| compound | space group | case | functional | result |
|---|---|---|---|---|
| Ti3MoAl2 | #164 | (10-10) surface, film thickness 15.4 Å | MS0 | theoretical energy gap 0.00 eV |
| Zr2NiZn3 | #194 | Zr-site W, 1 out of 12 | SOGGA | near-Fermi-level density of states (DOS, window half-width ≈ 0.4 eV) 0.882 states/eV per atom |